{"compound": "ordered Mo1.5W1.5Si", "space_group": "R-3", "system": "SL with (m, n) = (2, 2)", "method": "r2SCAN meta-GGA", "density of states within about 0.4 eV of the Fermi level [states/eV per atom]": 0.434}